Crystal & Space group & Theory & Result \\
\hline
EuSc3(BO3)4 & C2/c, monoclinic & DFT-r2SCAN & mean atoms-in-molecules (AIM) charge on Eu 2.18 e; mean atoms-in-molecules (AIM) charge on Sc 2.18 e; mean atoms-in-molecules (AIM) charge on B 2.42 e; mean atoms-in-molecules (AIM) charge on O -1.54 e \\
Cs2NbI5Br & I4mm & DFT-HSE06 & largest absolute integrated magnetization in any Nb atomic sphere 0.69 Bohr magnetons \\
Na3Bi2USe6 & C2/m, monoclinic & r2SCAN+rVV10 & electric field gradient Vzz at Bi -7.65 ×10²¹ V/m²; quadrupole asymmetry parameter for bismuth 0.03; magnitude of CQ(Bi) 78.1 MHz; highest nuclear quadrupole resonance frequency of bismuth 13.0 MHz \\
MnCmTeO6 & C2/c, monoclinic & r2SCAN+U & m*h (15° off [10−1]) 4.0 m₀; hole mass along the b-axis 7.9 m₀; m*h (20° off [101]) 18 m₀ \\
NaLiWF6 & C2/c & r2SCAN+U shifted to the HSE06 gap & computed optical absorption onset relative to Eg 3.69 eV; absorption threshold for vertical transitions at α = 10 μm⁻¹ 6.46 eV; absorption coefficient at 589 nm from direct transitions 0.00 per μm; limiting efficiency of a 0.5-micrometre-thick solar cell based on the direct absorption spectrum 0.9 % \\
LaY2Mg3Rh2Pt & Amm2, orthorhombic & DFT-r2SCAN & elastic stiffness C11 113 GPa; elastic stiffness C12 67.3 GPa; elastic stiffness C13 72.2 GPa; elastic stiffness C22 117 GPa; elastic stiffness C23 59.5 GPa; elastic stiffness C33 109 GPa \\
CaY4Ag5 & P4/mmm, tetragonal & DFT-r2SCAN & shear modulus μ 27.0 GPa; E-modulus 71.0 GPa; Poisson's ratio 0.31; crystal density 6.44 g/cm3; K 63.0 GPa; A^U 0.07 \\
Sr4PdPt & P4/mmm, tetragonal & DFT-r2SCAN & number of electrons in occupied 4d states per Pd atom 9.8; Pd 4d-band center vs. EF (occupied states) -2.82 eV; number of electrons in occupied 5d states per Pt atom 9.6; Pt 5d-band center vs. EF (occupied states) -2.92 eV \\